* Ni(110) slab, initially bare, with H surface coverage of 11.8 atoms per square nanometre, 0.68 nm² cell: rev-vdW-DF2//r²SCAN+rVV10 (remark: its electronic state is in doubt; r2SCAN+rVV10 missed its lab check on level shifts) surface work function 4.93 eV, ΔWF vs. unmodified surface 0.15 eV
* bare TiN(100), methanesulfonic acid adsorbed, 1.16 nm² cell: r²SCAN+rVV10 (remark: not checked against measurements) molecular ΔE_ads (negative for binding) -0.97 eV
* In and Y co-doped wurtzite AlN (8.33% and 8.33% of cation sites, respectively), stress-free, one quasi-random Al40In4Y4N48 cell: HSE (remark: the same calculation in r2SCAN+rVV10 missed its lab check) thickness coupling coefficient kt² 7.6 %
* Cl_O in amorphous In-Ga oxide (In:Ga = 1:2), at an O site originally bonded to Ga at 1.94 Å, Ga at 1.97 Å, In at 2.19 Å, Fermi level at the conduction band minimum, against ½Cl2 and ½O2: HSE06 (relaxed in HSE06) (remark: a learned potential made the glass; not checked against measurements; one site in one model; includes a lasting rearrangement of the glass) formation energy of the defect in the -1 charge state 2.79 eV
* TlSr2CaCu2O7 in P4/mmm, r2SCAN structure: HSE a-axis ρ₀λ figure of merit in the constant-mean-free-path approximation 25.3 ×10⁻¹⁶ Ω m², c-axis ρ₀λ figure of merit in the constant-mean-free-path approximation 3220 ×10⁻¹⁶ Ω m², resistivity-mean free path product ρλ in the constant-λ approximation (from the orientationally averaged conductivity) 37.8 ×10⁻¹⁶ Ω m²
* aqueous [MoF(OH)3(H2O)2], distorted octahedral, triplet: B3LYP-D4/C-PCM with no outer waters d(Mo–F) 1.982 Å, minimum Mo–OH bond distance 1.920 Å, maximum Mo–OH bond distance 1.959 Å, shortest Mo–OH2 bond length 2.201 Å, maximum Mo–O distance to coordinated water 2.319 Å
* Ir(CO)2* fragmentation step giving Ir(CO)* + CO* on an Ir(111) slab: r²SCAN+rVV10//rev-vdW-DF2 (remark: this method puts whole depositions too far uphill) ΔE of reaction with adsorbates at infinite separation -0.11 eV
* surface reaction CH2CH_ads → CH2_ads + CH_ads at the Co/Si-terminated (100) surface of CoSi: harmonic transition-state theory on rev-vdW-DF2 (remark: this method missed its lab check on barriers) log10(k1/s⁻¹), forward step, T = 200 °C -3.3, log10(k1/s⁻¹), forward step, T = 300 °C -0.4, log10(k1/s⁻¹), forward step, T = 400 °C 1.6, log₁₀(k_−1/s⁻¹), reverse step, per site with θ = 1 for each reacting adsorbate, T = 300 °C 5.0
* amorphous Al2O3 film surface with an areal OH density of 7.2/nm², reaction O-H* + GaMe3 → O-GaMe2* + CH4 (GaMe3 = trimethylgallium) at a full inhibitor layer of aniline (bound by aniline + OH* → C6H6N* + H2O; 4.5 per nm²), less one molecule per cell,, 1.11 nm² cell: optB88-vdW//r²SCAN+rVV10 (remark: not checked against measurements; a higher saddle may lie on the way; one patch of a glass that a learned potential made; the slab has a lower form) ΔETS (vs. separated reactants) 0.32 eV, ΔE‡ (from the adsorbed state) 1.34 eV, inhibitor-induced shift in transition-state energy (inhibited minus uninhibited surface, each at its best site) 1.17 eV
* aqueous conversion of [Cu(C3H4N2)2]⁺ (linear, singlet, ligand bound by 2 ring N, protonated at ring N ×2) to [Cu(C3H4N2)2(H2O)]⁺ (T-shaped, singlet, ligand bound by 2 ring N, protonated at ring N ×2), balanced by liquid water; ligand, in any protonation state: imidazole: ωB97M-V/SMD//B3LYP-D4 with 12 explicit outer waters and a learned potential's vibrations (remark: not checked against measurements; unsure by about 10 kJ/mol) ΔG°(25 °C) 1.0 kJ/mol
* freestanding Hf0.5Zr0.5O2 membrane with (001) faces and 3 cation layers, derived from the polar oIII polymorph (Pca2_1), polar axis c, Hf and Zr in alternate planes, 1×2 cell, with 1 × (O²⁻ added on the positive face and O²⁻ taken off on the negative face) per 53 Å² cell, faces named by its polarization as cut: r²SCAN+rVV10 (remark: not checked against measurements; the film left that phase as it relaxed, and what it became depends on the search) average bond length d_avg of O coordinated to 2 metal atoms at the surface with positive polarization charge 1.96 Å, mean Bader charge of 2-coordinate oxygen at the positively polarised face -1.23 e, average bond length d_avg of O coordinated to 3 metal atoms at the surface with positive polarization charge 2.14 Å, mean Bader charge of 3-coordinate oxygen at the positively polarised face -1.35 e
* the gas-phase reaction SnMe3(CF3) → SnMe2(CF3) + Me: CCSD(T)//PBE0-D3(BJ) BDE_298 296.6 kJ/mol